InCuPd4 (C2/m), V_Pd⁰ defect (next to 3 Cu, 2 In and 7 Pd), 36 atoms per supercell by PBEsol -> density of states within about 0.4 eV of the Fermi level 0.580 states/eV per atom
Hf6RuGa2 (P-62m), neutral Hf-on-Ga antisite, 27-atom cell by mBEEF -> density of states within about 0.4 eV of the Fermi level 0.936 states/eV per atom
Au3In4Sn2 (P3m1), Mg substituting for Sn (site 1 of 2), 1 in 8 by r²SCAN -> density of states within about 0.4 eV of the Fermi level 0.319 states/eV per atom
Y2Rh3Si (P63/mmc) by r²SCAN -> density of states within about 0.4 eV of the Fermi level 0.488 states/eV per atom
SnSi5C2Ge4 (P1), V_C⁰ defect (next to 3 Si and 1 Sn), 24 atoms per supercell by LDA -> density of states within about 0.4 eV of the Fermi level 0.210 states/eV per atom
Rh3Ir3Sc2B4 (P2/m), Co_Rh defect (site 1 of 3), 1/6 substitution by PBEsol -> density of states within about 0.4 eV of the Fermi level 0.425 states/eV per atom
Mo2Si5C7 (R3m) by HSE06 -> density of states within about 0.4 eV of the Fermi level 0.202 states/eV per atom
1T-HfTe2, Sc_Hf defect, 1/9 substitution by SCAN (remark: doubtful) -> density of states within about 0.4 eV of the Fermi level 0.191 states/eV per atom
WCs2SBr5 (I4mm), P_S defect, 1/4 substitution by r2SCAN+SOC (remark: doubtful: the average over energy may be far from the value at the Fermi level itself, and can even change the other way) -> density of states within about 0.4 eV of the Fermi level 0.307 states/eV per atom
Mg2Co2Ge (C2/m), Zn substituting for Ge, 1 in 6 by LDA -> density of states within about 0.4 eV of the Fermi level 0.602 states/eV per atom
beta′-Mg9Si5 by MS-PBEl -> density of states within about 0.4 eV of the Fermi level 0.073 states/eV per atom
Tl2CuAgCl6 (I4/mmm), Tl_Cl⁰ defect (site 1 of 2), 30 atoms per supercell by PBEsol -> density of states within about 0.4 eV of the Fermi level 0.257 states/eV per atom
Ni8PdFeMn2 (Amm2), H_i⁰ defect, 24 atoms per supercell by PBEsol -> density of states within about 0.4 eV of the Fermi level 0.858 states/eV per atom, spin polarisation near the Fermi level -9.07 %, net spin moment of the cell 28.85 μB, largest spin moment on one atom 3.336 μB
VMo2TiS8 (P3m1), Ta_Mo defect (site 1 of 2), 1/6 substitution by rVV10 -> density of states within about 0.4 eV of the Fermi level 0.350 states/eV per atom, spin polarisation near the Fermi level -13.51 %, net spin moment of the cell 2.651 μB, largest spin moment on one atom 0.840 μB
Ag2LaO4 (I4_1/a), O_i⁰ defect, 28 atoms per supercell by r2SCAN+D3(BJ) -> density of states within about 0.4 eV of the Fermi level 0.390 states/eV per atom
A15 Mo3Si (Pm-3n), Pd_Si defect, 25% Pd substitution by r2SCAN+SOC -> density of states within about 0.4 eV of the Fermi level 0.513 states/eV per atom
InB3P4 (P-4m2), Se substituting for P (next to 4 B), 25% Se by LDA -> density of states within about 0.4 eV of the Fermi level 0.309 states/eV per atom
Pd3Ba4 (I-43d), V_Ba⁰ defect, 28 atoms per supercell by HISS -> density of states within about 0.4 eV of the Fermi level 0.417 states/eV per atom
B6C (R-3m), Zn substituting for B (next to 1 C), 1 in 48 by HSE06 -> density of states within about 0.4 eV of the Fermi level 0.073 states/eV per atom
Pt3TeSSe4 (P3m1), Bi_Se defect (site 4 of 4), 1/16 substitution by rVV10 -> density of states within about 0.4 eV of the Fermi level 0.331 states/eV per atom
Cu4TeSe5 (Pmmn), V_Te⁰ defect, 40 atoms per supercell by HSE06 -> density of states within about 0.4 eV of the Fermi level 0.395 states/eV per atom
Sc2Ti2Sn2O (I4/mmm), neutral N interstitial, 35-atom cell by HSE06 -> density of states within about 0.4 eV of the Fermi level 0.575 states/eV per atom
In2Cu3Pd4 (C2/m) by optB88-vdW -> density of states within about 0.4 eV of the Fermi level 0.357 states/eV per atom
PtSnS2Te2 (Imm2), P_Te defect (next to 2 Pt and 1 Sn), 1/8 substitution by optB88-vdW -> density of states within about 0.4 eV of the Fermi level 0.212 states/eV per atom
Ag4Mg7Ca3 (C2/m), Pb_Mg defect (site 4 of 4), 1/21 substitution by HSE06 -> density of states within about 0.4 eV of the Fermi level 0.438 states/eV per atom
Al6Y (P4/nbm) by r2SCAN+D3(BJ) -> density of states within about 0.4 eV of the Fermi level 0.265 states/eV per atom
Cu4AgIn3Co2 (Amm2) by PBEsol -> density of states within about 0.4 eV of the Fermi level 0.785 states/eV per atom, spin polarisation near the Fermi level -58.01 %, largest spin moment on one atom 1.543 μB
D019 InTi3 by LDA -> density of states within about 0.4 eV of the Fermi level 1.323 states/eV per atom
Ga3PtMg (I4mm), Li_Mg defect, 11.1% Li substitution by optB88-vdW -> density of states within about 0.4 eV of the Fermi level 0.337 states/eV per atom
Ni11YSi (C2/m), Y_Ni⁰ defect (next to 12 Ni, 1 Si and 1 Y), 26 atoms per supercell by r²SCAN -> density of states within about 0.4 eV of the Fermi level 0.941 states/eV per atom, spin polarisation near the Fermi level -40.66 %, largest spin moment on one atom 0.489 μB
BaRu2Sb2 (Fmmm) by r²SCAN -> density of states within about 0.4 eV of the Fermi level 0.398 states/eV per atom
Ti6PdSb (Pm-3) by BLYP -> density of states within about 0.4 eV of the Fermi level 1.204 states/eV per atom